Calculated properties

scalar-relativistic r²SCAN run on Rh + Re system (two neutral atoms in free space), lowest electronic state found, classical scattering, repulsive part of the potential, Rh projectile on a stationary Re target, lab-frame energy (remark: not checked against measurements) finished: nuclear stopping cross section (at 155 eV) = 341 eV Å², nuclear stopping cross section (at 466 eV) = 700 eV Å², nuclear stopping cross section (at 1553 eV) = 1400 eV Å², nuclear stopping cross section (at 4658 eV) = 2390 eV Å²
scalar-relativistic r²SCAN run on Ca + Au system (two neutral atoms in free space), lowest electronic state found, classical scattering, repulsive part of the potential, Ca projectile on a stationary Au target, lab-frame energy (remark: not checked against measurements) finished: nuclear stopping cross section (at 120 eV) = 148 eV Å², nuclear stopping cross section (at 361 eV) = 281 eV Å², nuclear stopping cross section (at 1203 eV) = 522 eV Å², nuclear stopping cross section (at 3610 eV) = 824 eV Å²
scalar-relativistic r²SCAN run on an isolated pair of neutral Sn atoms, lowest electronic state found, classical scattering by the repulsive part of the potential, Sn striking Sn at rest, by laboratory energy (remark: not checked against measurements) finished: nuclear stopping cross section (at 200 eV) = 543 eV Å², nuclear stopping cross section (at 600 eV) = 1080 eV Å², nuclear stopping cross section (at 2000 eV) = 2050 eV Å², nuclear stopping cross section (at 6000 eV) = 3330 eV Å²
scalar-relativistic r²SCAN run on an isolated pair of neutral Zr and Lu atoms, lowest electronic state found, classical scattering by the repulsive part of the potential, Zr striking Lu at rest, by laboratory energy (remark: not checked against measurements) finished: nuclear stopping cross section (at 152 eV) = 332 eV Å², nuclear stopping cross section (at 456 eV) = 651 eV Å², nuclear stopping cross section (at 1521 eV) = 1250 eV Å², nuclear stopping cross section (at 4564 eV) = 2100 eV Å²